Task: estimate the r2SCAN result for rhombohedral CaRh<sub>12</sub>B<sub>6</sub> [R-3m].
Answer: real part of the dielectric constant at a wavelength of 633 nm -5.3 and imaginary part of the dielectric constant at a wavelength of 633 nm 23

Task: estimate the r2SCAN result for monoclinic Sr<sub>3</sub>Pt<sub>2</sub>In<sub>3</sub> [C2/m].
Answer: real part of the dielectric constant at a wavelength of 633 nm -7.1 and imaginary part of the dielectric constant at a wavelength of 633 nm 10

Q: What does r2SCAN give for orthorhombic Sc<sub>2</sub>PtSb [Amm2]?
A: The real part of the dielectric constant at a wavelength of 633 nm is 14 and the imaginary part of the dielectric constant at a wavelength of 633 nm is 20.

Q: What does r2SCAN give for tetragonal ZrPdPtAu [I-4m2]?
A: The real part of the dielectric constant at a wavelength of 633 nm is 9.0 and the imaginary part of the dielectric constant at a wavelength of 633 nm is 28.

Q: What does r2SCAN give for orthorhombic Pd<sub>2</sub>Pt<sub>5</sub>Ag [Pbam]?
A: The real part of the dielectric constant at a wavelength of 633 nm is -21 and the imaginary part of the dielectric constant at a wavelength of 633 nm is 21.

Task: estimate the r2SCAN result for monoclinic Ag<sub>5</sub>In<sub>6</sub> [C2/m].
Answer: real part of the dielectric constant at a wavelength of 633 nm -27 and imaginary part of the dielectric constant at a wavelength of 633 nm 13

Task: estimate the r2SCAN result for tetragonal La<sub>4</sub>In<sub>3</sub>Sn [I4/mmm].
Answer: real part of the dielectric constant at a wavelength of 633 nm -7.5 and imaginary part of the dielectric constant at a wavelength of 633 nm 20

Task: estimate the r2SCAN result for cubic SrPd<sub>3</sub>Rh<sub>4</sub>O<sub>12</sub> [Im-3].
Answer: real part of the dielectric constant at a wavelength of 633 nm 8.4 and imaginary part of the dielectric constant at a wavelength of 633 nm 7.1

Task: estimate the r2SCAN result for monoclinic Sr<sub>2</sub>PdSn<sub>2</sub> [C2/m].
Answer: real part of the dielectric constant at a wavelength of 633 nm 2.5 and imaginary part of the dielectric constant at a wavelength of 633 nm 16

Task: estimate the r2SCAN result for cubic Dy<sub>4</sub>NiGa<sub>12</sub> [Im-3m].
Answer: real part of the dielectric constant at a wavelength of 633 nm -4.7 and imaginary part of the dielectric constant at a wavelength of 633 nm 33

Task: estimate the r2SCAN result for hexagonal CaAu<sub>9</sub>Bi<sub>2</sub> [P6<sub>3</sub>/mmc].
Answer: real part of the dielectric constant at a wavelength of 633 nm -2.5 and imaginary part of the dielectric constant at a wavelength of 633 nm 21

Q: What does r2SCAN give for trigonal Sc<sub>3</sub>Cu<sub>2</sub>Au [P-3m1]?
A: The real part of the dielectric constant at a wavelength of 633 nm is -3.2 and the imaginary part of the dielectric constant at a wavelength of 633 nm is 6.2.

Task: estimate the r2SCAN result for tetragonal Zr<sub>2</sub>MnCoIr<sub>2</sub>Al<sub>2</sub> [P-4m2].
Answer: real part of the dielectric constant at a wavelength of 633 nm 12 and imaginary part of the dielectric constant at a wavelength of 633 nm 14

Task: estimate the r2SCAN result for tetragonal MgPd<sub>5</sub>Ag<sub>4</sub> [P4/mmm].
Answer: real part of the dielectric constant at a wavelength of 633 nm -7.3 and imaginary part of the dielectric constant at a wavelength of 633 nm 17

Q: What does r2SCAN give for orthorhombic HfZrSi<sub>4</sub> [Amm2]?
A: The real part of the dielectric constant at a wavelength of 633 nm is 11 and the imaginary part of the dielectric constant at a wavelength of 633 nm is 25.

Task: estimate the r2SCAN result for MgAgSn2 [P4/mmm].
Answer: real part of the dielectric constant at a wavelength of 633 nm -17 and imaginary part of the dielectric constant at a wavelength of 633 nm 24

Task: estimate the r2SCAN result for L12 Ni<sub>3</sub>Sn [Pm-3m].
Answer: real part of the dielectric constant at a wavelength of 633 nm -15 and imaginary part of the dielectric constant at a wavelength of 633 nm 19

Q: What does r2SCAN give for hexagonal Sc<sub>10</sub>Ge<sub>3</sub>Si<sub>3</sub> [P-62m]?
A: The real part of the dielectric constant at a wavelength of 633 nm is 4.7 and the imaginary part of the dielectric constant at a wavelength of 633 nm is 21.

Q: What does r2SCAN give for orthorhombic Ti<sub>3</sub>InC [Cmcm]?
A: The real part of the dielectric constant at a wavelength of 633 nm is 4.4 and the imaginary part of the dielectric constant at a wavelength of 633 nm is 19.

Q: What does r2SCAN give for tetragonal PdCu<sub>2</sub>Zn<sub>5</sub> [I4/mmm]?
A: The real part of the dielectric constant at a wavelength of 633 nm is -11 and the imaginary part of the dielectric constant at a wavelength of 633 nm is 7.2.

Task: estimate the r2SCAN result for tetragonal Ba<sub>2</sub>Au<sub>3</sub>In<sub>4</sub>Sn [P-4m2].
Answer: real part of the dielectric constant at a wavelength of 633 nm -6.8 and imaginary part of the dielectric constant at a wavelength of 633 nm 16

Q: What does r2SCAN give for La2Cu3InSn4 [P-4m2]?
A: The real part of the dielectric constant at a wavelength of 633 nm is 2.1 and the imaginary part of the dielectric constant at a wavelength of 633 nm is 24.

Task: estimate the r2SCAN result for Ca3Ag2Ge3 [Cmcm].
Answer: real part of the dielectric constant at a wavelength of 633 nm 8.4 and imaginary part of the dielectric constant at a wavelength of 633 nm 18

Task: estimate the r2SCAN result for orthorhombic La<sub>2</sub>Au<sub>2</sub>Ge<sub>3</sub> [Cmcm].
Answer: real part of the dielectric constant at a wavelength of 633 nm 1.7 and imaginary part of the dielectric constant at a wavelength of 633 nm 25